First-principles data

Within DD-PBE0 on HSE06 geometries, the F–Sc complex (F_{O}–Sc_{Zr}) in baddeleyite (zirconia) (charge +1, spin 1/2, on the O site with 3 Zr at a mean 2.09 Å, about C1 symmetry, nucleus: Zr with 7 O at 2.05 to 2.24 Å, 2.19 Å from the atom with the most spin) (remark: the isotropic part is numerically unsure by about 3 MHz; the isotropic part lacks core polarization) is found to have a ⁹¹Zr isotropic hyperfine coupling constant of 9.79 MHz.